amorphous ZrO2, interstitial Ni, mean over sites, Fermi level at the valence band's top, against fcc Ni by r²SCAN (remark: the same calculation in HSE06 failed its lab check; a learned potential made the glass) => defect formation enthalpy in charge state +4 -3.70 eV
a-O0.6In0.4, P_In, mean over sites, Fermi level at the valence band's top, against black P and tetragonal In by r²SCAN (remark: the same calculation in HSE06 failed its lab check; a learned potential made the glass; only 1 of 6 sites gave a value) => defect formation enthalpy in charge state 0 -0.50 eV